Task: estimate the r²SCAN-L result for monoclinic CdHg₆SeTe₂S₄ (Cm) (remark: doubtful: it includes the strain energy of another functional's geometry).
Answer: mixing energy relative to CdHg₆SeTe₆ and CdHg₆SeS₆ in the Imm2 structure 9.542 meV atom⁻¹